Simulation summary

Formula	Space group	Case	Functional	Remark	Result
monoclinic HfO2	P21/c	P on O's site, on the O site with 3 Hf neighbours at a mean 2.08 Å, net spin 0 μB at charge +7 and 1 μB at charge +6	DD-r2SCAN	it has rearranged away from the named sites; one charge is never the lowest (negative U); an unsure charge correction; such values missed their lab check	emission FWHM at 0 K for electron capture in charge state +7 0.41 eV
methylated a-SiO2 slab modeling SiOCH, bearing 2.8 Si-CH3 groups and 1.4 OH groups per nm²	-	reaction O-H* + SiH2(NEt2)2 → O-SiH2(NEt2)* + HNEt2 (SiH2(NEt2)2 = bis(diethylamino)silane) at a full inhibitor layer of (dimethylamino)trimethylsilane (bound by SiMe3(NMe2) + H* → SiC3H9* + C2H7N; 0.7 per nm²), 10 Pa gas pressure, 1.45 nm² cell	transition-state theory on optB88-vdW//r2SCAN+rVV10	not checked against measurements; a higher saddle may lie on the way; an unconfirmed saddle; one patch of a glass that a learned potential made; the by-product is still bonded; the slab may have a lower form; with estimated vibrations	base-10 logarithm of the reverse rate coefficient in s⁻¹ at 250 °C 4.6
bare Rh(111)	-	surface Rh atom (bonded to H and 9 Rh; level with the adsorbate-free surface's top heavy atom; one of 2 alike) beside reacted CH2 (split into CH (on Rh) and H (on Rh)), coverage 1.01 per nm²	r2SCAN+rVV10	other products may be lower	Rh-H bond distance 1.85 Å; minimum Rh–Rh bond length 2.62 Å; max. Rh-Rh bond distance 2.76 Å
cubic yttrium oxide	-	migration of the Ga interstitial, path: the lowest for long-range travel, charge +1	r²SCAN	a rival form or path lies close; not checked against measurements	diffusion barrier at -1.5% volume change under isotropic (hydrostatic) strain 0.615 eV; diffusion barrier at +1.5% volume change under isotropic (hydrostatic) strain 0.456 eV; migration energy at -2% biaxial strain in the (001) plane for the most favorable orientation 0.502 eV; migration energy at +2% biaxial strain in the (001) plane for the most favorable orientation 0.314 eV; migration energy at -1% strain under uniaxial stress along [110], most favorable orientation 0.570 eV; migration energy at +1% strain under uniaxial stress along [110], most favorable orientation 0.537 eV
Si-Si bond scission by HF2⁻(aq) across the SiF-Si dimer of the H-passivated Si9 cage cut from Si(100) to model silicon	-	associative pathway, 3 additional explicit waters, etchant concentration 1 mol/L	B3LYP-D4/C-PCM	this method missed its lab check	Gibbs energy change at 25 °C on going from the structure at the foot of the ωB97M-V barrier to the one at its top 66.5 kJ/mol
gas-phase dissociative electron attachment e⁻ + Ru(PhEt)(cod) → Ru(cod)⁻ + PhEt	-	PhEt: ethylbenzene, cod: 1,5-cyclooctadiene	PBE0-D3(BJ)//ωB97X-D3(BJ)	not checked against measurements	thermochemical threshold E_th(0 K) 2.37 eV
reaction MoCp(CO)2* → MoCp(CO)* + CO* on Mo(110)	-	-	harmonic transition-state theory on RPBE//rev-vdW-DF2	close to its periodic image, so may depend on the cell's size	log10(k_rev/s⁻¹) at 300 °C, per site at unit coverages 13.1
TiAl2	Cmmm	substitutional Al on the Ti sublattice paired with a single Ti vacancy, with b the longer of the a and b axes	RPBE + transition-state theory with r2SCAN vibrations	the same calculation in r2SCAN missed its lab check on diffusion in compounds; uses lower magnetic states in which it wasn't relaxed	log10 D_d ∥ a (defect diffusivity in cm²/s, T = 300 °C) -21.1
otherwise H-covered Si(001)-2×1	-	reaction Ge2H5* → GeH* + GeH4(g) (elimination from an adsorbed fragment; the group's GeH3 leaves with one of its own H atoms) at the two atoms of one dimer (Ge-Ge2H5 and Ge-H), 2.36 nm² cell	r2SCAN+rVV10	not checked against measurements	ΔE_rxn (separated products) 1.63 eV; energy of reaction to the adsorbed products (desorption not included) 1.42 eV; E_des (product) 0.22 eV
amorphous In-Ga-Zn oxide (In:Ga:Zn = 1:3:2)	-	Ga atom (bonded to 4 O at 1.86 to 1.90 Å), defect-free, quenched sample 3	LAK on r2SCAN geometries	such values missed their lab check; a learned potential made the glass	⁷¹Ga quadrupole coupling constant (C_Q) 28.3 MHz
gaseous MgBr	-	name: magnesium monobromide	ωB97X-D3(BJ)	-	Hirshfeld atomic charge of Mg 0.37 e; Hirshfeld atomic charge of Br -0.37 e; Hirshfeld spin population on the Mg atom 0.92; Hirshfeld spin population on the Br atom 0.08
Si(OH)3–OSi(OH)F2 + H3O⁺(aq) (Si–O acid hydrolysis, SiO2 cluster model)	-	associative pathway, 3 additional explicit waters, etchant concentration 1 mol/L	PBE0-D3(BJ)/SMD//B3LYP-D4	this method missed its lab check; the change with temperature is unreliable; probably too high, as the hydronium must stay beside the bond	log10 of the Eyring rate constant per bond (s⁻¹) at 80 °C and 1 M etchant -1.7; log10 of the Eyring rate constant per bond (s⁻¹) at 160 °C and 1 M etchant -0.8
beta-silicon nitride	P63/m	Ge atom occupying a N lattice site, N site surrounded by 3 Si atoms averaging 1.74 Å away, m_tot(q = -2) = 1 μB, m_tot(q = -3) = 0 μB	r²SCAN	it has rearranged away from the named sites; one charge is never the lowest (negative U); such energies were too low in their lab check	E_opt (vertical), electron photoionization to the conduction band from charge -3 2.13 eV; vertical transition energy for radiative hole capture, initial charge state -3 2.86 eV
neutral Ti atom interacting with a neutral Hf atom in vacuum	-	for the lowest-energy unrestricted determinant found	scalar-relativistic r2SCAN	-	⟨S²⟩ at 0.7 Å 0.00; ⟨S²⟩ at 0.8 Å 2.01; ⟨S²⟩ at 0.9 Å 2.01; ⟨S²⟩ at 1 Å 2.01; ⟨S²⟩ at 1.1 Å 2.00; ⟨S²⟩ at 1.2 Å 2.01
aqueous half-reaction [Co(NH3)5(H2O)]³⁺ + e⁻ ⇌ [Co(NH3)5(H2O)]²⁺	-	-	ωB97M-V/SMD//B3LYP-D4 with 12 explicit outer waters	the method's mean absolute error on like measurements is 0.19 V	E° vs SHE 0.50 V
a-In-Ga-O (cation ratio In:Ga = 3:1)	-	In atom (with a share of the trapped electrons; neighbours O at 2.10, 2.14, 2.19, 2.21 and 2.32 Å; nearest metal In at 3.00 Å; 2.23 Å from the defect) at an O vacancy (charge 0; the missing O was bonded to 3 In; nearest metals In at 1.8 Å, In at 2.2 Å, In at 2.3 Å, In at 2.8 Å and Ga at 3.8 Å)	LAK on r2SCAN geometries	such values missed their lab check, which had only other elements; a learned potential made the glass	¹¹⁵In quadrupolar coupling constant C_Q -159 MHz; EFG asymmetry parameter η 0.51